Q: What does ωB97M-V//ωB97X-D3(BJ) give for gaseous CrOF3 (name: trifluorooxochromium)?
A: The proportion of Cr 3d character in the extra electron's orbital in the optimised anion structure is 63 %, the proportion of F 2p character in the extra electron's orbital in the optimised anion structure is 19 %, the proportion of O 2p character in the extra electron's orbital in the optimised anion structure is 12 %, the fraction of the relaxed anion's excess-electron orbital outside the occupied free-atom shells is 6 % and the r_rms (added-electron orbital, anion at its optimized geometry) is 1.1 angstrom.

Q: What does ωB97M-V//ωB97X-D3(BJ) give for gaseous CrO2Br (name: bromodioxochromium)?
A: The proportion of Cr 3d character in the extra electron's orbital in the optimised anion structure is 52 %, the proportion of O 2p character in the extra electron's orbital in the optimised anion structure is 30 %, the proportion of Br 4p character in the extra electron's orbital in the optimised anion structure is 12 %, the fraction of the relaxed anion's excess-electron orbital outside the occupied free-atom shells is 5 % and the r_rms (added-electron orbital, anion at its optimized geometry) is 1.5 angstrom.

Q: What does ωB97M-V//ωB97X-D3(BJ) give for gaseous CrOCl3 (name: trichlorooxochromium)?
A: The proportion of Cr 3d character in the extra electron's orbital in the optimised anion structure is 59 %, the proportion of Cl 3p character in the extra electron's orbital in the optimised anion structure is 29 %, the proportion of O 2p character in the extra electron's orbital in the optimised anion structure is 8 %, the fraction of the relaxed anion's excess-electron orbital outside the occupied free-atom shells is 4 % and the r_rms (added-electron orbital, anion at its optimized geometry) is 1.5 angstrom.